crystal  space group  method  result
Li2TaNbO6  #25  SevenNet-l3i5 (machine-learned potential)  modulus of rigidity (Hill average) 56.84 GPa; modulus of elasticity (Hill average) 146.7 GPa; polycrystalline Poisson's ratio ν (Hill average) 0.291; polycrystalline longitudinal sound velocity 6.252 km/s; aggregate shear-wave velocity VS 3.397 km/s; Debye temperature derived from elastic moduli 480.7 K
Cu2GaBTe4  #82  PET-OMAD-S (machine-learned potential)  modulus of rigidity (Hill average) 29.75 GPa; modulus of elasticity (Hill average) 77.21 GPa; second-order elastic constant C11 91.18 GPa; second-order elastic constant C12 50.17 GPa; second-order elastic constant C13 50.68 GPa; second-order elastic constant C33 87.69 GPa